DFT results

When a Zn atom (bonded to 4 O; to 5 O without the defect; 2.42 Å from the defect) at an O vacancy (charge 0; the missing O was bonded to 1 In, 1 Ga and 1 Zn; nearest metals Ga at 1.8 Å, In at 2.1 Å, Zn at 2.4 Å, Ga at 2.8 Å and Ga at 3.2 Å) in amorphous InGaZnO4 is calculated with DFT-r2SCAN (remark: not checked against measurements; a learned potential made the glass; it may ionize in a larger cell; with the core hole its sign may differ), the initial-state Zn 1s binding-energy shift (relative to its element's mean in the defect-free film) is 0.72 eV and the initial-state Zn 1s binding-energy shift (relative to the same atom without the defect) is 0.69 eV.